As2 Cs1 K2 Rb1 Zn1 (R3m, no. 160) was studied in TPSS, where its computed E_g equals 0.87 eV.
CdZn3S2Se2 (Amm2) was studied in hybrid DFT (HSE06), where its computed E_g equals 2.21 eV.
yttrium oxyorthogermanate (Y2GeO5) (Cmc2_1, no. 36) was studied in hybrid DFT (HSE06), where its computed E_g equals 3.92 eV.
Within TASK, Ca6 Se8 Zr1 (Fm-3m, no. 225) (ε_biax = +2.4% in the (111) plane) is found to have a computed E_g of 2.63 eV.
Br1 Ga1 I2 (P-1, no. 2) was studied in rVV10, where its computed E_g equals 1.56 eV.
Experimentally, unstrained BeS (F-43m) has a band gap of 5.5 eV. Within sX-LDA, zinc-blende BeS (F-43m) (-1% biaxial strain in the (110) plane) is found to have a computed E_g of 3.44 eV.
Within hybrid DFT (HSE06), Zr3ZnPtNiAl3 (P-6) is found to have a computed E_g of 0.00 eV.
Co3 Ru1 Y2 (R-3m, no. 166) (lattice parameters set to Sc2RuCo3 values) was studied in hybrid DFT (HSE06), where its computed E_g equals 0.00 eV.
Within DD-PBE0+SOC, cesium hexachloroniobate(V) (CsNbCl6) (R-3, no. 148) is found to have a computed E_g of 4.89 eV.
In2 N7 Sc2 Y3 (R3m, no. 160) was studied in revPBE0, where its computed E_g equals 2.62 eV.
Within LMBJ, Cd2 Mg1 Se2 Te1 (Cm, no. 8) (lattice parameters set to MgZn2Se2Te values) is found to have a computed E_g of 2.42 eV.
Within hybrid DFT (HSE06), Mg1 O1 Y3 (Pm-3m, no. 221) (lattice parameters set to MgSc3O values) is found to have a computed E_g of 0.00 eV.
Within hybrid DFT (HSE06), cobalt diboride (CoB2) (Pmmn, no. 59) is found to have a computed E_g of 0.00 eV.
Within vdW-DF-C09, Ag5Al (P4/mmm) is found to have a computed E_g of 0.00 eV.
ordered Zr0.5Hf0.5S1.5Te0.5 (P3m1, no. 156) ((0001) in-plane biaxial strain of +1%, no out-of-plane cell relaxation) was studied in rVV10, where its computed E_g equals 0.00 eV.
Within HISS, Ga6 In1 P7 (R3m, no. 160) (under an applied pressure of 6 GPa) is found to have a computed E_g of 2.05 eV.
Within hybrid DFT (HSE06), VTiSi (I4/mmm) is found to have a computed E_g of 0.00 eV.
Within GAM, TaZr2W2Mo (Amm2) is found to have a computed E_g of 0.00 eV.
Experiment gives ZnTe (F-43m) a band gap of 2.3 eV (300 K). zinc telluride (ZnTe) was studied in hybrid DFT (HSE06), where its computed E_g equals 2.22 eV.
Cl2 Ga1 I1 (C2/m, no. 12) was studied in HSE06+D3, where its computed E_g equals 4.15 eV.
Ag2 Be1 S4 Ti1 (I-42m, no. 121) (-1% [100] uniaxial strain) was studied in r2SCAN+rVV10, where its computed E_g equals 1.14 eV.
K4 O6 S1 Se1 (P3m1, no. 156) was studied in evGW0@PBEsol, where its computed E_g equals 7.41 eV.
Within hybrid DFT (HSE06), Al1 Cs1 S1 Se1 (Ama2, no. 40) (-0.5% [001] uniaxial strain) is found to have a computed E_g of 3.91 eV.
copper molybdate-III was studied in HSE12 (remark: not the ground state), where its computed E_g equals 3.51 eV.
Within TASK, Cd2 Mg1 S2 Te1 (P3m1, no. 156) is found to have a computed E_g of 1.59 eV.
As measured, unstrained GeSe (orthorhombic) has a band gap of 1.2 eV (approximate value). GeSe (P3m1) (on the lattice of GeS) was studied in SCAN+rVV10, where its computed E_g equals 0.00 eV.
Al7 As1 In1 N5 P2 (Pm, no. 6) (+2% axial strain along [010] at fixed cross-section) was studied in hybrid DFT (HSE06), where its computed E_g equals 0.56 eV.
Within DFT (r2SCAN), Cs3KAg2Sb2 (Pm) is found to have a computed E_g of 1.38 eV.
Pb4 S4 Se1 Sn1 (R-3m, no. 166) (ε_biax = -2% in the (0001) plane) was studied in vdW-DF-cx, where its computed E_g equals 0.00 eV.
Within PBE0, RbNaZn2Sb2 (P-3m1) (on the lattice of RbNaZn2As2) is found to have a computed E_g of 1.59 eV.
rhombohedral scandium fluoride (R-3c, no. 167) was studied in sX-LDA, where its computed E_g equals 9.42 eV.
Within SCAN0, ordered NaBr0.5Cl0.5 (P4/nmm, no. 129) (2/2 SL) is found to have a computed E_g of 6.87 eV.